Computed values

bond-breaking step that turns adsorbed CH2CCH2 into adsorbed CH2CCH plus hydrogen adatom on Al/Rh-terminated RhAl(110) by harmonic transition-state theory on rev-vdW-DF2 (remark: this method missed its lab check on barriers) -> log10 of the forward rate constant in s⁻¹ (200 °C) 6.3, log10 of the forward rate constant in s⁻¹ (300 °C) 7.6, log10 of the forward rate constant in s⁻¹ (400 °C) 8.5, log10 of the backward rate constant in s⁻¹ (300 °C, per site at unit coverages) 3.8, log10 of the reaction probability per collision from the gas (300 °C) 0.0
AlO* + * → Al* + O* on Ru(0001), with * a surface site by harmonic transition-state theory on rev-vdW-DF2 (remark: this method missed its lab check on barriers) -> log10 of the forward rate constant in s⁻¹ (200 °C) 8.6, log10 of the forward rate constant in s⁻¹ (300 °C) 9.3, log10 of the forward rate constant in s⁻¹ (400 °C) 9.8, log10 of the backward rate constant in s⁻¹ (300 °C, per site at unit coverages) 8.3
elementary step Si2Cl6* → SiCl2SiCl3* + Cl* on NiSi(111) (Ni/Si termination, Si precoverage 2.6 nm⁻²), surface cell area 1.16 nm² by harmonic transition-state theory on rev-vdW-DF2 (remark: this method missed its lab check on clean surfaces' barriers) -> log10 of the forward rate constant in s⁻¹ (200 °C) 8.0, log10 of the forward rate constant in s⁻¹ (300 °C) 8.7, log10 of the forward rate constant in s⁻¹ (400 °C) 9.2, log10 of the backward rate constant in s⁻¹ (300 °C, per site at unit coverages) 0.4, log10 of the reaction probability per collision from the gas (300 °C) -4.0
splitting of adsorbed Al(N(CH3)2)3Cl into surface-bound Al(N(CH3)2)3 and one chlorine adatom on the aluminum-terminated (110) face of Al3Ti by harmonic transition-state theory on rev-vdW-DF2 (remark: this method missed its lab check on barriers) -> log10 of the forward rate constant in s⁻¹ (200 °C) 5.5, log10 of the forward rate constant in s⁻¹ (300 °C) 7.0, log10 of the forward rate constant in s⁻¹ (400 °C) 8.1, log10 of the backward rate constant in s⁻¹ (300 °C, per site at unit coverages) 4.1
the reaction RuCl* + H* → Ru* + HCl* on Ru/Si-terminated CsCl-type RuSi(110) by harmonic transition-state theory on RPBE//rev-vdW-DF2 -> log10 of the forward rate constant in s⁻¹ (200 °C, per site at unit coverages) -2.9, log10 of the forward rate constant in s⁻¹ (300 °C, per site at unit coverages) 0.1, log10 of the forward rate constant in s⁻¹ (400 °C, per site at unit coverages) 2.3, log10 of the backward rate constant in s⁻¹ (300 °C, per site at unit coverages) 13.1
Al–amidinate cleavage in adsorbed [MeC(NMe)2]AlCl yielding surface-bound AlCl and MeC(NMe)2 fragments on Al/Sc-terminated Al3Sc(111), Me-amd: N,N'-dimethylacetamidinate by harmonic transition-state theory on RPBE//rev-vdW-DF2 -> log10 of the forward rate constant in s⁻¹ (200 °C) 4.3, log10 of the forward rate constant in s⁻¹ (300 °C) 5.5, log10 of the forward rate constant in s⁻¹ (400 °C) 6.4, log10 of the backward rate constant in s⁻¹ (300 °C, per site at unit coverages) 13.1
reaction Rh(acac)(CO)2* + O* → Rh(CO)2* + CH3C(O)2CHC(CH3)O* on Rh(211), acac: acetylacetonate by harmonic transition-state theory on optB88-vdW//rev-vdW-DF2 (remark: the same calculation in rev-vdW-DF2 missed its lab check on barriers) -> log10 of the forward rate constant in s⁻¹ (200 °C, per site at unit coverages) -9.5, log10 of the forward rate constant in s⁻¹ (300 °C, per site at unit coverages) -5.9, log10 of the forward rate constant in s⁻¹ (400 °C, per site at unit coverages) -3.3, log10 of the backward rate constant in s⁻¹ (300 °C, per site at unit coverages) 2.2
reaction Ti(N(CH3)2)2CpN* + H* → Ti(N(CH3)2)CpN* + HN(CH3)2* on N/Ti-terminated TiN(100) by harmonic transition-state theory on RPBE//rev-vdW-DF2 -> log10 of the forward rate constant in s⁻¹ (200 °C, per site at unit coverages) 4.1, log10 of the forward rate constant in s⁻¹ (300 °C, per site at unit coverages) 5.7, log10 of the forward rate constant in s⁻¹ (400 °C, per site at unit coverages) 6.9, log10 of the backward rate constant in s⁻¹ (300 °C, per site at unit coverages) -7.0
CHCHCHCHCCCHCH dissociation into CHCHCCCHCH and C2H2 on the Si-terminated (011) surface of IrSi (lattice axes b < a < c) by harmonic transition-state theory on r2SCAN+rVV10//rev-vdW-DF2 (remark: the same calculation in rev-vdW-DF2 missed its lab check on barriers) -> log10 of the forward rate constant in s⁻¹ (200 °C) -0.6, log10 of the forward rate constant in s⁻¹ (300 °C) 1.9, log10 of the forward rate constant in s⁻¹ (400 °C) 3.6, log10 of the backward rate constant in s⁻¹ (300 °C, per site at unit coverages) -1.0
the reaction cyclo[CH2CH2CH2CHCHCH]* → chd* + H* on Cu(111), chd: 1,3-cyclohexadiene by harmonic transition-state theory on optB88-vdW//rev-vdW-DF2 (remark: the same calculation in rev-vdW-DF2 missed its lab check on barriers) -> log10 of the forward rate constant in s⁻¹ (200 °C) 5.1, log10 of the forward rate constant in s⁻¹ (300 °C) 6.6, log10 of the forward rate constant in s⁻¹ (400 °C) 7.7, log10 of the backward rate constant in s⁻¹ (300 °C, per site at unit coverages) 7.3
elementary step COH* → OH* + C* on the Al-terminated (110) surface of γ-phase TiAl by harmonic transition-state theory on rev-vdW-DF2 (remark: this method missed its lab check on barriers) -> log10 of the forward rate constant in s⁻¹ (200 °C) 12.2, log10 of the forward rate constant in s⁻¹ (300 °C) 12.3, log10 of the forward rate constant in s⁻¹ (400 °C) 12.4, log10 of the backward rate constant in s⁻¹ (300 °C, per site at unit coverages) -1.2
the reaction AlH3(N(CH3)3)* → AlH2(N(CH3)3)* + H* on Ir(111) precovered with 11.6 F per nm², 1.03 nm² cell by harmonic transition-state theory on rev-vdW-DF2 (remark: this method missed its lab check on clean surfaces' barriers; it may split as it lands; the saddle has no imaginary mode on a rigid slab; may be too fast, as any rise to the separated fragments isn't counted) -> log10 of the forward rate constant in s⁻¹ (200 °C) 10.6, log10 of the forward rate constant in s⁻¹ (300 °C) 10.9, log10 of the forward rate constant in s⁻¹ (400 °C) 11.1
reaction CH3C(CH2)CH2* → tmm* + H* on Si-terminated tetragonal WSi2(112), tmm: trimethylenemethane by harmonic transition-state theory on RPBE//rev-vdW-DF2 -> log10 of the forward rate constant in s⁻¹ (200 °C) 3.8, log10 of the forward rate constant in s⁻¹ (300 °C) 5.4, log10 of the forward rate constant in s⁻¹ (400 °C) 6.5, log10 of the backward rate constant in s⁻¹ (300 °C, per site at unit coverages) 1.9
reaction SiN(C(CH3)(NCH3))(CH3)* → Me-amd* + Si* on Si-terminated MnP-type RhSi(011) (axes b < a < c), Me-amd: N,N'-dimethylacetamidinate by harmonic transition-state theory on rev-vdW-DF2 (remark: this method missed its lab check on barriers) -> log10 of the forward rate constant in s⁻¹ (200 °C) 3.8, log10 of the forward rate constant in s⁻¹ (300 °C) 5.3, log10 of the forward rate constant in s⁻¹ (400 °C) 6.4, log10 of the backward rate constant in s⁻¹ (300 °C, per site at unit coverages) 6.5
the reaction CH3CH2CH3* → CH3CH2CH2* + H* on Si-terminated TaSi2(10-12) by harmonic transition-state theory on r2SCAN+rVV10//rev-vdW-DF2 (remark: the same calculation in rev-vdW-DF2 missed its lab check on barriers) -> log10 of the forward rate constant in s⁻¹ (200 °C) -0.6, log10 of the forward rate constant in s⁻¹ (300 °C) 1.4, log10 of the forward rate constant in s⁻¹ (400 °C) 2.9, log10 of the backward rate constant in s⁻¹ (300 °C, per site at unit coverages) -1.0, log10 of the reaction probability per collision from the gas (300 °C) -10.8
C2H5* dissociation to CH3* and CH2* on the silicon-terminated (021) surface of C49-phase TiSi2 (a < c < b setting) by harmonic transition-state theory on RPBE//rev-vdW-DF2 -> log10 of the forward rate constant in s⁻¹ (200 °C) -8.5, log10 of the forward rate constant in s⁻¹ (300 °C) -4.6, log10 of the forward rate constant in s⁻¹ (400 °C) -1.9, log10 of the backward rate constant in s⁻¹ (300 °C, per site at unit coverages) -4.6
reaction WH2(cyclo[CCHCHCHCH])(Cp)* → WH2(Cp)* + cyclo[CCHCHCHCH]* on W(110) by harmonic transition-state theory on rev-vdW-DF2 (remark: this method missed its lab check on barriers) -> log10 of the forward rate constant in s⁻¹ (200 °C) 1.9, log10 of the forward rate constant in s⁻¹ (300 °C) 3.9, log10 of the forward rate constant in s⁻¹ (400 °C) 5.4, log10 of the backward rate constant in s⁻¹ (300 °C, per site at unit coverages) 5.3
the reaction Al(N(CH3)2)Cl* → AlCl* + N(CH3)2* on Al-terminated θ-CuAl2(001) by harmonic transition-state theory on RPBE//rev-vdW-DF2 (remark: the surface itself rearranges) -> log10 of the forward rate constant in s⁻¹ (200 °C) 4.2, log10 of the forward rate constant in s⁻¹ (300 °C) 5.9, log10 of the forward rate constant in s⁻¹ (400 °C) 7.1
Mo(110) surface reaction step Al(CH3)3I(s) + MoO2I(s) → Al(CH3)2I(s) + MoO2(CH3)I(s), with (s) denoting an adsorbed surface species by harmonic transition-state theory on r2SCAN+rVV10//rev-vdW-DF2 (remark: the same calculation in rev-vdW-DF2 missed its lab check on barriers; an adsorbate has partly split; a pose with a barely broken bond is lower; a bond is so stretched that an adsorbate may be little more than its pieces; close to its periodic image, so may depend on the cell's size; the path may rise further; the barrier may be far too high, as the path may not begin at the reactant's lowest pose; only an estimate, as no saddle converged; a reactant or product has no intact minimum) -> log10 of the forward rate constant in s⁻¹ (200 °C, per site at unit coverages) 8.1, log10 of the forward rate constant in s⁻¹ (300 °C, per site at unit coverages) 8.7, log10 of the forward rate constant in s⁻¹ (400 °C, per site at unit coverages) 9.2
reaction HMe-amd* → Me-amd* + H* on Si-terminated CoSi2(111), HMe-amd: N,N'-dimethylacetamidine, Me-amd: N,N'-dimethylacetamidinate by harmonic transition-state theory on RPBE//rev-vdW-DF2 -> log10 of the forward rate constant in s⁻¹ (200 °C) 1.3, log10 of the forward rate constant in s⁻¹ (300 °C) 3.2, log10 of the forward rate constant in s⁻¹ (400 °C) 4.5, log10 of the backward rate constant in s⁻¹ (300 °C, per site at unit coverages) 2.7, log10 of the reaction probability per collision from the gas (300 °C) -10.8
the reaction SiBr2Cl2* → SiBrCl2* + Br* on Si-terminated NbSi2(10-12) by harmonic transition-state theory on rev-vdW-DF2 (remark: this method missed its lab check on barriers) -> log10 of the forward rate constant in s⁻¹ (200 °C) 9.4, log10 of the forward rate constant in s⁻¹ (300 °C) 10.0, log10 of the forward rate constant in s⁻¹ (400 °C) 10.4, log10 of the backward rate constant in s⁻¹ (300 °C, per site at unit coverages) -3.1, log10 of the reaction probability per collision from the gas (300 °C) -3.3
reaction CNH2* → NH2* + C* on Si-terminated ZrSi2(021) (axes c < a < b) by harmonic transition-state theory on optB88-vdW//rev-vdW-DF2 (remark: the same calculation in rev-vdW-DF2 missed its lab check on barriers) -> log10 of the forward rate constant in s⁻¹ (200 °C) 7.9, log10 of the forward rate constant in s⁻¹ (300 °C) 8.9, log10 of the forward rate constant in s⁻¹ (400 °C) 9.5, log10 of the backward rate constant in s⁻¹ (300 °C, per site at unit coverages) -6.2
COOH* → CO* + OH* on Al/Co-terminated CoAl(110) by harmonic transition-state theory on r2SCAN+rVV10//rev-vdW-DF2 (remark: the same calculation in rev-vdW-DF2 missed its lab check on barriers; the slab's lower magnetic state isn't used) -> log10 of the forward rate constant in s⁻¹ (200 °C) 7.2, log10 of the forward rate constant in s⁻¹ (300 °C) 8.3, log10 of the forward rate constant in s⁻¹ (400 °C) 9.0, log10 of the backward rate constant in s⁻¹ (300 °C, per site at unit coverages) -5.1
reaction Ni(CH2CHCH2)(Cp)* → Ni(CH2CHCH)(Cp)* + H* on Si-terminated NiSi2(111) by harmonic transition-state theory on rev-vdW-DF2 (remark: this method missed its lab check on barriers) -> log10 of the forward rate constant in s⁻¹ (200 °C) 0.6, log10 of the forward rate constant in s⁻¹ (300 °C) 2.8, log10 of the forward rate constant in s⁻¹ (400 °C) 4.3, log10 of the backward rate constant in s⁻¹ (300 °C, per site at unit coverages) -1.5, log10 of the reaction probability per collision from the gas (300 °C) -0.9
the reaction TaBr* + H* → Ta* + HBr* on N-terminated ε-TaN(10-11) by harmonic transition-state theory on RPBE//rev-vdW-DF2 (remark: a much lower path may exist; no saddle, and the path may rise further) -> log10 of the forward rate constant in s⁻¹ (200 °C, per site at unit coverages) -27.6, log10 of the forward rate constant in s⁻¹ (300 °C, per site at unit coverages) -20.3, log10 of the forward rate constant in s⁻¹ (400 °C, per site at unit coverages) -15.1, log10 of the backward rate constant in s⁻¹ (300 °C, per site at unit coverages) 8.2
reaction C2H4* → 2 CH2* on Si-terminated hexagonal MoSi2(10-11) by harmonic transition-state theory on r2SCAN+rVV10//rev-vdW-DF2 (remark: the same calculation in rev-vdW-DF2 missed its lab check on barriers; a much lower path may exist) -> log10 of the forward rate constant in s⁻¹ (200 °C) -3.7, log10 of the forward rate constant in s⁻¹ (300 °C) -0.8, log10 of the forward rate constant in s⁻¹ (400 °C) 1.3, log10 of the backward rate constant in s⁻¹ (300 °C, per site at unit coverages) -3.2, log10 of the reaction probability per collision from the gas (300 °C) -3.5
splitting of chemisorbed CCHC into adsorbed CCC and a hydrogen adatom on Al-terminated Al3Ta(110) by harmonic transition-state theory on rev-vdW-DF2 (remark: this method missed its lab check on barriers) -> log10 of the forward rate constant in s⁻¹ (200 °C) 0.2, log10 of the forward rate constant in s⁻¹ (300 °C) 2.5, log10 of the forward rate constant in s⁻¹ (400 °C) 4.1, log10 of the backward rate constant in s⁻¹ (300 °C, per site at unit coverages) 2.2
the reaction CH2NH* → CH2* + NH* on Al-terminated RuAl(100) by harmonic transition-state theory on RPBE//rev-vdW-DF2 -> log10 of the forward rate constant in s⁻¹ (200 °C) -0.4, log10 of the forward rate constant in s⁻¹ (300 °C) 2.1, log10 of the forward rate constant in s⁻¹ (400 °C) 3.9, log10 of the backward rate constant in s⁻¹ (300 °C, per site at unit coverages) 3.1, log10 of the reaction probability per collision from the gas (300 °C) -5.6
the reaction CNH* → CN* + H* on Si-terminated Mo3Si(110) by harmonic transition-state theory on rev-vdW-DF2 (remark: this method missed its lab check on barriers) -> log10 of the forward rate constant in s⁻¹ (200 °C) 3.5, log10 of the forward rate constant in s⁻¹ (300 °C) 5.0, log10 of the forward rate constant in s⁻¹ (400 °C) 6.0, log10 of the backward rate constant in s⁻¹ (300 °C, per site at unit coverages) 9.0
dissociation of adsorbed CCHCHCHC into adsorbed CCHCCHC and H on Ni(111) by harmonic transition-state theory on optB88-vdW//rev-vdW-DF2 (remark: the same calculation in rev-vdW-DF2 missed its lab check on barriers) -> log10 of the forward rate constant in s⁻¹ (200 °C) -0.7, log10 of the forward rate constant in s⁻¹ (300 °C) 1.7, log10 of the forward rate constant in s⁻¹ (400 °C) 3.3, log10 of the backward rate constant in s⁻¹ (300 °C, per site at unit coverages) 8.2
the reaction Al(CH2CHCH2)(N(CH3)2)* → Al(N(CH3)2)* + CH2CHCH2* on Al/Ni-terminated NiAl(110) by harmonic transition-state theory on optB88-vdW//rev-vdW-DF2 (remark: the same calculation in rev-vdW-DF2 missed its lab check on barriers) -> log10 of the forward rate constant in s⁻¹ (200 °C) 2.5, log10 of the forward rate constant in s⁻¹ (300 °C) 4.4, log10 of the forward rate constant in s⁻¹ (400 °C) 5.7, log10 of the backward rate constant in s⁻¹ (300 °C, per site at unit coverages) 9.5
bond-breaking step that turns adsorbed IrHF5 into adsorbed IrF5 plus hydrogen adatom on Al/Ir-terminated IrAl(110) by harmonic transition-state theory on rev-vdW-DF2 (remark: this method missed its lab check on barriers) -> log10 of the forward rate constant in s⁻¹ (200 °C) 12.8, log10 of the forward rate constant in s⁻¹ (300 °C) 12.8, log10 of the forward rate constant in s⁻¹ (400 °C) 12.9, log10 of the backward rate constant in s⁻¹ (300 °C, per site at unit coverages) 2.9